Q: What does MACE-MPA-0 (machine-learned potential) give for GaGePb (R3̄m)?
A: The V/N is 29 Å3/atom.

Task: estimate the AM05 result for full-Heusler HfCo₂Ga (-3% uniaxial strain along [111], other dimensions held).
Answer: average DOS within approximately ±0.2 eV of the Fermi level 0.577 states/eV per atom, average Fermi velocity 3.043 10⁵ m/s, spin polarization ratio near the Fermi energy 31.18 %, maximum local spin moment 0.476 μB, energy relative to the unstrained structure 13.48 meV/atom and σ (uniaxial, tension positive) -11.43 GPa

Q: What does SevenNet-l3i5 (machine-learned potential) give for Hf₂O (P4₂/mnm)?
A: The V/N is 15 Å3/atom.

Task: estimate the PET-MAD-S 1.6 (machine-learned potential) result for BaCaIn2Al2Te8 (P422) (-3% biaxial strain in the (001) plane, other dimensions held).
Answer: energy relative to the unstrained structure 12.35 meV/atom and mean in-plane stress (negative in compression) -1.981 GPa